{"formula": "CaLa4MgSe6", "sg": "#10", "xc": "MS-PBEl", "theoretical band gap Eg [eV]": 0.00}
{"formula": "In4MgO8Zn", "sg": "#160", "case": "Cd on the In site (4-fold site), doped with 25% cadmium", "xc": "DFT (PBEsol)", "theoretical widest DOS gap near the Fermi level EF [eV]": 1.546, "theoretical HOMO-LUMO energy gap ΔEHL [eV]": 0.000}
{"formula": "Al5LaY4", "sg": "#123", "xc": "PET-OMat-S (machine-learned potential)", "formation energy [eV/atom]": -0.41}
{"formula": "Pd3Te8", "sg": "#148", "case": "neutral vacancy on the Pd sublattice, 33-atom supercell", "xc": "HSE06 hybrid DFT", "density of states N(E) averaged over approximately EF ± 0.4 eV [states/eV per atom]": 0.411}
{"formula": "Al3In3SSeTe4", "sg": "#8", "xc": "rev-vdW-DF2", "cell volume per atom [A^3/atom]": 31.6}
{"formula": "Ag2CsRbTe4Zr", "sg": "#3", "xc": "HSE06 hybrid DFT", "unit-cell edge length a [Å]": 6.632, "b [Å]": 6.615, "unit cell dimension c [Å]": 8.258}
{"formula": "Ag3C6K2Rb", "sg": "#12", "xc": "r2SCAN meta-GGA", "directional harmonic mean hole mass ⟨1/mh*⟩⁻¹ [m₀]": 1.011, "Hill shear modulus [GPa]": 14.76, "E_VRH [GPa]": 38.23, "enthalpy of mixing ΔH_mix from the P4/mmm end members KAgC2 and RbAgC2 [meV per atom]": 3.195, "νH": 0.295, "polycrystalline P-wave velocity [km/s]": 4.045}
{"formula": "Pd3V", "case": "(111)-oriented film, t ≈ 11 Å, outermost Pd atoms replaced with Pt", "xc": "DFT (PBEsol)", "density of states N(E) averaged over approximately EF ± 0.2 eV [states/eV per atom]": 1.001, "DOS spin polarization near EF [%]": 70.38, "largest on-site spin moment [μ_B]": 1.214}
{"formula": "TaMo", "sg": "I4/mmm", "case": "(110) surface, 11.2 Å film", "xc": "r²SCAN+SOC", "remark": "doubtful: it includes the strain energy of another functional's geometry", "surface energy γ [J/m²]": 3.49}
{"formula": "Hf3S3Se2Te", "sg": "#146", "xc": "rVV10", "electron effective mass m* [m₀]": 0.56}
{"formula": "FeAsO4 (ferric arsenate)", "sg": "#2", "case": "Mn on the Fe site, 1 out of 10", "xc": "DFT-LDA", "cell spin magnetic moment [μ_B]": 1, "largest on-site spin moment [μ_B]": 4.054}
{"formula": "Be7C4Mg", "sg": "#215", "xc": "RPA@r²SCAN", "formation energy [eV/atom]": -0.14}
{"formula": "CuIn3La", "sg": "#42", "xc": "PET-OMAD-S (machine-learned potential)", "cell volume per atom [A^3/atom]": 23.3}
{"formula": "As2Cd2GeP2Sn", "sg": "#5", "xc": "MACE-MPA-0 (machine-learned potential)", "Hill shear modulus [GPa]": 18.97, "E_VRH [GPa]": 51.34, "max. Γ phonon freq. (computed cell) [1/cm]": 303.9, "enthalpy of mixing ΔH_mix from the I212121 end members CdSnPAs and CdGePAs [meV per atom]": -0.005, "νH": 0.353, "polycrystalline P-wave velocity [km/s]": 4.094}
{"formula": "Ca2Ga4SiZn3", "sg": "#21", "case": "Sn on the Ga site (site 3 of 3), 1 out of 12", "xc": "r2SCAN meta-GGA", "unit-cell edge length a [Å]": 5.902, "b [Å]": 5.894, "unit cell dimension c [Å]": 10.98, "mean dopant–neighbour distance over the 5 closest atoms [Å]": 2.707, "ΔV_atom/V_atom [%]": 2.578}
{"formula": "Mg9InSn2", "sg": "P4/mmm", "case": "Pb substituting for In, 1 in 4", "xc": "r2SCAN meta-GGA", "ΔE_sub [eV]": 0.07}